Computed values

crystal  symmetry  method  lowest optical phonon at the zone centre (negative if imaginary) [cm⁻¹]
Ta5Au  C2/m  DFT-PBEsol  94.42